Relaxed structures from a DFT study of an interstitial N2 molecule in amorphous Ga-Zn oxide (Ga:Zn = 1:1)

They can include metastable forms and reference structures, such as a clean host or a free molecule. Learned potentials proposed many of the starting structures, and made any amorphous part.

A periodic cell (Ga36N2O90Zn36), relaxed in r2SCAN:
164
Lattice="12.6413 0 0 0 12.6413 0 0 0 12.6413" pbc="T T T"
O 11.296 1.403 0.053
Zn 2.705 6.372 0.105
O 7.974 12.025 0.165
Ga 10.46 2.954 0.351
O 5.65 9.836 0.397
O 3.947 2.643 0.591
Zn 8.892 7.806 0.558
O 11.473 4.494 0.665
Ga 4.225 10.958 0.925
O 8.912 5.621 0.994
Ga 11.548 9.303 1.113
Zn 12.239 0.25 1.228
O 6.395 4.431 1.165
Zn 7.68 0.987 1.276
O 11.058 11.178 1.33
Zn 2.633 1.234 1.434
O 2.374 7.674 1.388
O 9.102 2.751 1.637
O 10.828 7.605 1.551
Zn 7.238 10.866 1.579
O 1.349 12.351 1.552
Ga 5.331 3.031 1.737
Zn 6.298 8.272 1.667
O 8.07 9.096 1.876
Ga 10.89 5.829 1.953
Ga 8.049 4.375 2.098
O 5.526 11.738 2.132
O 0.337 9.419 2.433
O 6.652 2.016 2.588
O 1.476 2.604 2.571
O 3.31 10.392 2.579
Ga 1.524 10.879 2.582
O 0.021 5.778 2.728
Zn 3.512 8.387 2.844
O 8.446 12.185 2.768
Ga 10.234 11.774 2.924
O 11.329 0.647 3.085
Zn 0.818 7.54 3.1
O 3.613 0.998 3.159
Zn 10.178 2.222 3.168
Ga 0.665 4.138 3.189
O 9.873 4.9 3.246
O 5.344 7.895 3.221
O 4.469 3.58 3.376
Zn 8.979 9.003 3.577
Ga 4.652 12.241 3.642
O 7.226 4.851 3.699
Ga 2.871 2.6 3.874
O 10.426 10.286 3.917
O 11.838 3.21 4.084
Ga 7.075 1.768 4.32
O 2.462 7.48 4.266
O 0.971 11.392 4.331
O 2.069 4.333 4.429
Zn 7.624 11.472 4.409
Zn 12.607 1.365 4.516
O 9.641 7.47 4.463
Zn 12.197 10.041 4.498
O 8.909 1.812 4.576
Ga 5.669 4.35 4.574
Zn 8.45 5.968 4.646
O 7.352 9.638 4.577
O 6.185 0.158 4.8
Ga 10.743 4.499 4.83
Ga 6.16 8.304 4.836
Ga 2.959 5.85 4.966
O 12.63 8.282 5.099
O 1.927 1.533 5.257
O 3.85 11.684 5.315
O 4.708 5.599 5.493
Ga 2.072 12.274 5.496
O 6.38 2.928 5.558
O 11.661 5.851 5.609
Ga 10.957 7.648 5.691
O 7.178 6.979 5.758
O 8.948 11.798 5.773
Ga 9.678 0.831 5.948
O 11.491 0.866 6.052
O 9.305 4.413 6.062
Zn 1.602 8.175 6.243
O 5.011 8.439 6.25
Zn 5.282 0.049 6.491
O 2.154 6.18 6.634
Zn 4.152 10.042 6.61
O 10.796 9.441 6.723
Zn 7.809 3.157 6.906
Zn 0.292 5.828 7.044
Ga 9.253 10.482 6.984
Zn 5.421 6.688 7.092
O 2.341 9.73 7.093
Zn 2.534 1.933 7.247
O 1.442 12.428 7.221
O 9.918 6.988 7.292
Ga 8.157 7.521 7.268
O 8.834 1.584 7.385
O 3.567 3.566 7.454
Ga 10.177 5.18 7.555
O 7.947 9.297 7.598
Zn 12.351 1.019 7.729
O 4.331 1 7.852
O 11.827 4.457 7.898
O 5.328 11.102 7.882
Ga 2.997 5.167 7.992
O 0.264 7.591 8.027
Ga 11.744 8.999 8.268
Ga 1.685 10.948 8.303
O 1.015 2.218 8.373
O 6.64 3.568 8.405
O 7.047 6.595 8.4
O 9.355 11.5 8.504
O 4.257 6.303 8.641
Zn 4.901 2.82 8.685
Zn 6.434 9.715 8.774
Ga 9.267 0.637 8.916
O 9.22 4.553 8.981
O 0.125 10.369 8.983
Ga 0.433 3.739 9.099
Ga 4.475 12.251 9.106
Ga 7.4 5.007 9.19
O 1.624 5.132 9.219
O 10.972 1.408 9.254
O 10.654 8.829 9.712
O 2.857 11.546 9.651
Zn 10.381 3.229 9.82
Zn 0.99 6.975 9.765
Zn 9.365 10.251 10.045
O 5.32 8.574 10.087
O 8.145 1.079 10.247
Ga 4.116 7.185 10.247
O 4.323 2.694 10.543
O 7.427 10.191 10.512
O 5.404 0.023 10.58
O 12.117 3.679 10.658
O 2.435 7.664 10.844
Zn 11.617 0.615 10.938
Zn 12.237 10.588 10.873
O 10.553 11.605 10.925
O 7.24 4.77 11.027
Zn 7.213 12.195 11.04
O 12.288 6.576 11.138
N 1.621 2.264 11.203
Zn 7.535 2.662 11.178
O 9.441 6.868 11.313
Ga 10.976 7.907 11.296
O 0.623 12.201 11.31
Ga 6.357 9.018 11.537
Ga 2.365 11.782 11.498
O 9.416 3.464 11.559
Zn 3.46 3.979 11.668
O 4.325 5.878 11.651
Ga 4.813 1.403 11.815
Ga 8.913 5.258 11.794
Ga 0.014 4.945 11.905
O 12.552 9.114 12.135
N 1.407 1.917 12.22
O 1.782 4.777 12.328
Zn 6.084 5.696 12.404
Zn 1.788 8.753 12.445
O 10.018 9.239 12.385
O 2.884 10.293 12.408
O 6.469 1.83 12.535
O 3.642 0.066 12.592
O 6.842 7.51 12.552
Zn 9.674 11.215 12.574

A periodic cell (Ga36N2O90Zn36), relaxed in HSE06:
164
Lattice="12.6413 0 0 0 12.6413 0 0 0 12.6413" pbc="T T T"
O 11.31 1.417 0.063
Zn 2.696 6.369 0.062
O 7.975 12.02 0.177
Ga 10.457 2.957 0.349
O 5.649 9.836 0.405
O 3.964 2.635 0.602
Zn 8.901 7.806 0.558
O 11.468 4.495 0.652
Ga 4.219 10.948 0.932
O 8.913 5.617 0.988
Ga 11.548 9.304 1.106
O 6.399 4.426 1.164
Zn 12.231 0.255 1.251
Zn 7.668 0.987 1.277
O 11.055 11.175 1.344
Zn 2.639 1.223 1.443
O 2.357 7.652 1.375
O 10.846 7.595 1.533
O 9.107 2.761 1.641
Zn 7.234 10.867 1.59
O 1.347 12.347 1.552
Zn 6.315 8.28 1.67
Ga 5.331 3.04 1.752
Ga 10.896 5.825 1.944
O 8.081 9.096 1.876
Ga 8.052 4.382 2.092
O 5.508 11.717 2.154
O 0.333 9.417 2.429
O 3.29 10.354 2.547
O 6.642 2.01 2.594
O 1.481 2.608 2.571
Ga 1.526 10.875 2.577
O 0.021 5.759 2.719
Zn 3.515 8.368 2.835
O 8.445 12.178 2.779
Ga 10.23 11.774 2.932
Zn 0.858 7.517 3.015
O 11.319 0.647 3.093
O 3.622 1.009 3.168
Zn 10.17 2.222 3.179
Ga 0.666 4.13 3.192
O 9.881 4.91 3.24
O 5.347 7.882 3.21
O 4.472 3.584 3.383
Zn 8.976 9.015 3.591
O 7.226 4.859 3.687
Ga 4.679 12.279 3.659
Ga 2.869 2.604 3.87
O 10.427 10.298 3.931
O 11.835 3.218 4.086
O 2.451 7.463 4.242
Ga 7.078 1.783 4.324
O 0.988 11.384 4.323
O 2.073 4.331 4.421
Zn 7.631 11.482 4.432
Zn 12.593 1.376 4.535
O 9.635 7.477 4.471
O 7.324 9.65 4.545
Zn 12.21 10.023 4.466
O 8.905 1.798 4.583
Ga 5.673 4.364 4.568
Zn 8.45 5.967 4.655
O 6.191 0.176 4.816
Ga 10.75 4.518 4.822
Ga 6.154 8.306 4.822
Ga 2.951 5.85 4.961
O 12.619 8.296 5.137
O 1.93 1.529 5.251
O 3.856 11.694 5.309
O 4.698 5.599 5.484
Ga 2.075 12.273 5.489
O 6.396 2.952 5.55
O 11.65 5.861 5.621
O 7.174 6.993 5.748
Ga 10.949 7.657 5.697
O 8.946 11.793 5.8
Ga 9.672 0.825 5.957
O 9.31 4.416 6.047
O 11.478 0.868 6.059
Zn 1.595 8.18 6.245
O 5.007 8.445 6.229
Zn 5.28 0.038 6.506
O 2.146 6.181 6.622
Zn 4.153 10.042 6.616
O 10.774 9.431 6.752
Zn 7.806 3.147 6.923
Ga 9.25 10.478 7.008
Zn 0.28 5.848 7.057
Zn 5.409 6.7 7.08
O 2.349 9.727 7.103
Zn 2.537 1.952 7.234
O 1.436 12.415 7.21
O 9.898 6.984 7.287
Ga 8.144 7.524 7.262
O 8.831 1.573 7.393
O 3.569 3.579 7.472
Ga 10.167 5.183 7.54
O 7.934 9.297 7.598
Zn 12.349 1.005 7.734
O 4.327 1.002 7.856
O 11.812 4.469 7.899
O 5.321 11.107 7.893
Ga 2.992 5.182 7.983
O 0.264 7.596 8.048
O 1 2.24 8.325
Ga 11.746 8.999 8.276
Ga 1.686 10.948 8.298
O 6.64 3.562 8.424
O 7.039 6.581 8.382
O 9.346 11.495 8.522
O 4.239 6.325 8.633
Zn 4.894 2.822 8.699
Zn 6.439 9.73 8.792
Ga 9.269 0.631 8.924
O 9.213 4.543 8.961
O 0.127 10.37 8.976
Ga 0.427 3.746 9.078
Ga 4.467 12.26 9.11
Ga 7.403 5.007 9.187
O 1.61 5.139 9.192
O 10.969 1.399 9.262
O 2.852 11.553 9.646
O 10.671 8.832 9.729
Zn 10.388 3.236 9.812
Zn 0.993 6.97 9.778
O 5.325 8.569 10.101
Zn 9.369 10.242 10.06
O 8.144 1.075 10.243
Ga 4.125 7.182 10.248
O 7.426 10.19 10.527
O 5.396 0.018 10.583
O 4.315 2.682 10.555
O 12.125 3.684 10.64
O 2.448 7.644 10.862
Zn 12.233 10.589 10.865
O 10.548 11.604 10.938
Zn 11.614 0.608 10.955
O 7.255 4.78 11.022
N 1.604 2.195 11.139
Zn 7.208 12.205 11.054
Zn 7.541 2.661 11.172
O 12.302 6.576 11.16
O 9.461 6.861 11.318
Ga 10.987 7.903 11.306
O 0.63 12.193 11.302
Ga 6.355 9.021 11.547
Ga 2.369 11.783 11.494
O 9.422 3.467 11.555
O 4.34 5.873 11.646
Zn 3.479 3.971 11.695
Ga 4.815 1.397 11.821
Ga 8.921 5.257 11.793
Ga 0.016 4.934 11.899
O 12.555 9.12 12.137
N 1.432 1.946 12.184
O 1.781 4.762 12.316
Zn 6.099 5.698 12.4
Zn 1.792 8.766 12.447
O 10.027 9.237 12.388
O 2.897 10.295 12.389
O 6.477 1.819 12.522
O 3.642 0.063 12.593
O 6.847 7.515 12.552
Zn 9.677 11.213 12.587
